Simulation summary

OFR2 run on PtCo7 (P-6m2, hexagonal) (remark: doubtful: it includes the strain energy of another functional's geometry) finished: ΔHf = -0.02 eV atom⁻¹
PBEsol run on SnHg3STe3 (P3m1, trigonal), on the lattice of SnCd3STe3 finished: density of states N(E) averaged over approximately EF ± 0.2 eV = 0.078 states/eV per atom
LDA run on Mo2STe3 (P3m1) finished: mean atomic volume = 22.3 Å³/atom
r2SCAN+rVV10 run on phenanthrene (C14H10), at 3 GPa finished: hole conductivity effective mass (directional harmonic mean) = 1.627 m₀
r2SCAN+SOC run on La4BiTe3 (Cmmm, orthorhombic) finished: density of states N(E) averaged over approximately EF ± 0.2 eV = 0.569 states/eV per atom
HSE06 run on BaPd2Cd (Pmmn, orthorhombic) finished: density of states N(E) averaged over approximately EF ± 0.2 eV = 0.282 states/eV per atom
HSE06 run on Hf6CuGa2 (P-62m) finished: density of states N(E) averaged over approximately EF ± 0.2 eV = 0.550 states/eV per atom
HSE06+D3(BJ) run on Te3P4 (R-3m, rhombohedral) finished: theoretical E_gap = 0.00 eV